We ran r2SCAN on La2O3 (space group P-3m1) (A-type structure, in tension along [0001], other stresses relaxed) and found that its shortest interatomic distance d(La–O) at the highest stress for pairs that were neighbours before straining is 2.32 Å and its longest La-O distance at maximum stress among pairs that are neighbours in the undeformed lattice is 2.88 Å. We ran PBE0-D3(BJ) on gaseous [La(OiPr)3]2 and found that its shortest La-O distance, centre to ligand is 2.159 Å, its max. La-O bond length (central atom to ligand) is 2.419 Å, its intrinsic atomic orbital charge on the central La is 1.24 e, its Q_Bader of the central La is 2.20 e and its M···M distance (M = central atom) is 3.812 Å.